formula; symmetry; case; theory; remark; result
HfO₄Zr; P1̄, #2; Rh on the Zr site, alloy with an ordered atomic arrangement; r²SCAN; the spin is unsure; "number of unpaired electrons per defect of charge +2 3; number of unpaired electrons per defect of charge +1 2; number of unpaired electrons per defect of charge 0 1; number of unpaired electrons per defect of charge -1 0.0; number of unpaired electrons per defect of charge -3 0.0; number of unpaired electrons per defect of charge -5 0.0"
h-BN; P6₃/mmc, #194; P interstitial; DD-RSH-CAM; -; P–B nearest-neighbour bond length for charge -3 1.95 angstrom
an SnS-type monolayer of PbSnSeTe (Sn and Se above, Pb and Te below); -; in a form with no polar shift, on the polar form's lattice; r2SCAN+rVV10; not checked against measurements; ΔE vs. the polar structure 125.39 meV per 4-atom cell
W; Pm-3n; Br migration by the interstitial mechanism, under 1 bar each of HBr and H2, as if the solution stayed dilute and no compound formed; PBEsol + harmonic transition-state theory on rescaled r2SCAN geometries and vibrations; "not checked against measurements; the small cell strains the saddle, raising its energy"; "common logarithm of the permeability coefficient in atoms per metre per second at 100 °C -115.3; common logarithm of the permeability coefficient in atoms per metre per second at 400 °C -56.4; common logarithm of the permeability coefficient in atoms per metre per second at 800 °C -29.1"